Compound, Space group, Case, Method, Remark, Result
Mn3 Mo1 Nb3 Ta3 W2, "Imm2, #44", -, GGA-PBEsol, -, longitudinal acoustic velocity (polycrystalline average) 5.372 km/s; transverse acoustic velocity v_T in polycrystalline form 2.781 km/s; Debye temperature Θ_D from the average sound velocity 373.8 K
Pb3 S3 Se1 Sn1, "R3m, #160", -, PET-OMAD-S (machine-learned potential), -, bulk elastic modulus 53 GPa
P1 Ru1 Sr1, "P4/nmm, #129", "-2.4% (001) biaxial strain, out-of-plane dimension fixed", HSE06, -, computed energy band gap 0.00 eV
Pd3Se2, R32, at 5 GPa, GGA-PBEsol, -, cell volume per atom 17.6 Å^3/atom
Au1 Pt1 Y2, "P4/mmm, #123", -, HISS, without LO-TO splitting, ω_max(Γ) 194 cm^-1
Hg1 Mg2 Te4 Zn1, "Pmm2, #25", "+1.6% (100) biaxial strain, out-of-plane dimension fixed", r2SCAN+D3(BJ), -, E_strained − E_unstrained 4.936 meV/atom; average in-plane stress (tensile positive) 1.482 GPa
Na2HfF6, P-31m, -, rMS-RPBEl, -, formation energy from the elements -3.27 eV atom⁻¹
C1 Ge2 Si1, "Pmm2, #25", under biaxial strain of +3% in the (001) plane, r²SCAN, "doubtful: the k-mesh, or the interpolation on it, may be too coarse", largest Si–ligand distance in the first coordination shell 1.927 Å; lattice strain Δd/d_0 of the (001) planes -2.422 %